First-principles data

GdIBr (R3m, no. 160), transition: Curie by HSE06 fit to orders -> Curie temperature TC in the mean-field approximation (energy-mapping method, HSE06) 773 K, Curie–Weiss temperature ΘCW from a spin-model fit to HSE06 energies of magnetic orders 773 K, magnon bandwidth from HSE06 energy mapping 79 meV, spin-wave stiffness D from HSE06 energy mapping 41 meV Å²
Cr2ZrGeTe6 (Fdd2, no. 43), transition: Curie by HSE06 fit to orders -> Curie temperature TC in the mean-field approximation (energy-mapping method, HSE06) 241 K, Curie–Weiss temperature ΘCW from a spin-model fit to HSE06 energies of magnetic orders 241 K, magnon bandwidth from HSE06 energy mapping 68 meV, spin-wave stiffness D from HSE06 energy mapping 135 meV Å²